Simulation summary

We ran PW91 on monoclinic HfSnS4 [Pc] and found that its electron effective mass is 0.53 m₀.
We ran PBE+D3 on monoclinic MgGeSn2N4 [C2] and found that its electron effective mass is 0.49 m₀.
We ran r2SCAN on monoclinic ordered Mg0.4Zn0.6O [Cm] ((001) in-plane biaxial strain of +2.4%) and found that its electron effective mass is 0.27 m₀.
When monoclinic ScCu3In2O6 [C2/m] (-1.5% uniaxial strain parallel to [100]) is calculated with PBE, the electron effective mass is 0.54 m₀.
When tetragonal ordered Ba0.5Sr0.5ZrO3 [P4/mmm] (pressurized to 4.5 GPa) is calculated with r2SCAN, the electron effective mass is 0.50 m₀.
When Sr3ZrTi2O9 [P-3m1] (+2.25% shear strain between [11-20] and [0001]) is calculated with PBEsol, the electron effective mass is 0.59 m₀.
We ran GFN1-xTB (tight binding) on SiGe [Cm] (+1.5% shear strain between [010] and [001]) (remark: doubtful: the gap is so narrow that the bands may be inverted) and found that its electron effective mass is 0.31 m₀.
When MgLa2O4 [I4/mmm] is calculated with LAK, the electron effective mass is 0.56 m₀.
We ran PBEsol on trigonal MgZnPI [P3m1] (pressurized to 4 GPa) and found that its electron effective mass is 0.19 m₀.
We ran PBEsol on ScGaZnO4 [Imma] and found that its electron effective mass is 0.28 m₀.
We ran PBE on tetragonal PbPdF4 [I4/mcm] and found that its electron effective mass is 1.17 m₀.
When zinc-blende AlAs [F-43m] (+3% shear strain between [001] and [110]) is calculated with PBE (remark: doubtful), the electron effective mass is 0.32 m₀. In experiments on unstrained AlAs (F-43m), the electron mass is 0.71 m_e (low temperature).
We ran PBE on rhombohedral NaYF4 [R-3m] and found that its electron effective mass is 0.57 m₀.
We ran r2SCAN on orthorhombic Ba2SrTi3O9 [Cmmm] ((001) in-plane biaxial strain of +1%) and found that its electron effective mass is 0.64 m₀.
We ran mBJ on Al2B2N3As [Pmm2] (at 6 GPa) and found that its electron effective mass is 0.35 m₀.
When NiAs-type MgTe [P6_3/mmc] ((10-10) in-plane biaxial strain of -1%) is calculated with PBEsol, the electron effective mass is 0.28 m₀.
When orthorhombic Ga5BAs6 [Pmm2] is calculated with PBEsol, the electron effective mass is 0.07 m₀.
We ran PBE+D3 on CdZn3S2Te2 [P-4m2] and found that its electron effective mass is 0.10 m₀.
We ran PBEsol on orthorhombic YSc2In2N5 [Imm2] ((001) plane strained biaxially by +2%, remaining dimensions unchanged) and found that its electron effective mass is 0.28 m₀.
We ran GFN1-xTB (tight binding) on hexagonal ordered W0.5Mo0.5SSe [P-6m2] and found that its electron effective mass is 0.59 m₀.
When rhombohedral CuSbF4 [R-3m] is calculated with PBE, the electron effective mass is 1.09 m₀.
We ran PBEsol on hexagonal ordered Na0.5Li0.5Se [P6_3/mmc] (using the NaLiS2 cell parameters) and found that its electron effective mass is 0.49 m₀.
When K3TaNb2O9 [Amm2] is calculated with PBEsol, the electron effective mass is 0.44 m₀.
We ran PBE on rhombohedral BaSrAsI [R3m] and found that its electron effective mass is 0.43 m₀.